{"formula": "natroxalate (sodium oxalate)", "case": "(11-1)-oriented surface", "xc": "DFT-r2SCAN", "surface energy γ [J/m²]": 0.30}
{"formula": "V8Co", "sg": "R-3", "case": "(0001) surface", "xc": "DFT-r2SCAN", "surface energy γ [J/m²]": 2.58}
{"formula": "TiCo7", "sg": "P-6m2", "case": "(0001) surface", "xc": "DFT-r2SCAN", "surface energy γ [J/m²]": 2.07}
{"formula": "CaFe2As2", "sg": "I4/mmm", "case": "(103) surface", "xc": "DFT-r2SCAN", "surface energy γ [J/m²]": 0.68}
{"formula": "orthorhombic BaCo5P3", "sg": "No. 63", "case": "(021)-oriented surface", "xc": "DFT-r2SCAN", "surface energy γ [J/m²]": 1.45}
{"formula": "tetragonal TaGaAl2", "sg": "No. 139", "case": "(001)-oriented surface", "xc": "DFT-r2SCAN", "surface energy γ [J/m²]": 1.99}
{"formula": "hexagonal gadolinium indate", "case": "(21-30)-oriented surface", "xc": "DFT-r2SCAN", "surface energy γ [J/m²]": 1.12}
{"formula": "Fe8Pt", "sg": "I4/mmm", "case": "(301) surface", "xc": "DFT-r2SCAN", "surface energy γ [J/m²]": 2.38}
{"formula": "Mg2FeH6", "sg": "Fm-3m", "case": "(331) surface, no spin", "xc": "DFT-r2SCAN", "surface energy γ [J/m²]": 0.87}
{"formula": "tetragonal NaCaYCdF8", "sg": "No. 119", "case": "(111)-oriented surface", "xc": "DFT-r2SCAN", "surface energy γ [J/m²]": 0.58}
{"formula": "tetragonal Sr2NiMoO6 (strontium nickel molybdate)", "sg": "No. 87", "case": "(101)-oriented surface", "xc": "r²SCAN+U", "surface energy γ [J/m²]": 1.19}
{"formula": "monoclinic BiSe2 (bismuth diselenide)", "sg": "No. 12", "case": "(20-3)-oriented surface", "xc": "r²SCAN+rVV10", "remark": "may be polar", "surface energy γ [J/m²]": 0.51}
{"formula": "kosmochlor (NaCrSi2O6)", "case": "(11-1)-oriented surface", "xc": "r²SCAN+U", "surface energy γ [J/m²]": 1.30}
{"formula": "orthorhombic PrTiN2", "sg": "No. 59", "case": "(001)-oriented surface", "xc": "DFT-r2SCAN", "surface energy γ [J/m²]": 1.43}
{"formula": "Si3Te2S", "sg": "P-3m1", "case": "(01-11) surface", "xc": "r²SCAN+rVV10", "remark": "perhaps lowered by a distortion", "surface energy γ [J/m²]": 0.21}
{"formula": "tetragonal Al2BiSb", "sg": "No. 122", "case": "(116)-oriented surface", "xc": "r²SCAN+rVV10", "surface energy γ [J/m²]": 0.75}
{"formula": "monoclinic ThNb2C2", "sg": "No. 15", "case": "(100)-oriented surface", "xc": "DFT-r2SCAN", "surface energy γ [J/m²]": 1.53}
{"formula": "HgCdSeS", "sg": "R3m", "case": "(11-20) surface", "xc": "r²SCAN+rVV10", "surface energy γ [J/m²]": 0.41}
{"formula": "monoclinic HoICl2", "sg": "No. 12", "case": "(001)-oriented surface", "xc": "r²SCAN+rVV10", "surface energy γ [J/m²]": 0.09}
{"formula": "Li2BeI4", "sg": "I-4", "case": "(114) surface", "xc": "r²SCAN+rVV10", "remark": "perhaps lowered by a distortion", "surface energy γ [J/m²]": 0.28}
{"formula": "orthorhombic PbGa2GeS6", "sg": "No. 43", "case": "(011)-oriented surface", "xc": "r²SCAN+rVV10", "surface energy γ [J/m²]": 0.39}
{"formula": "tetragonal Sr5Cu2O8", "sg": "No. 139", "case": "(312)-oriented surface", "xc": "DFT-r2SCAN", "surface energy γ [J/m²]": 1.03}
{"formula": "orthorhombic Mg6Ge2Si", "sg": "No. 71", "case": "(001)-oriented surface", "xc": "DFT-r2SCAN", "surface energy γ [J/m²]": 0.88}
{"formula": "orthorhombic Ca3CdO4", "sg": "No. 65", "case": "(010)-oriented surface", "xc": "DFT-r2SCAN", "surface energy γ [J/m²]": 0.78}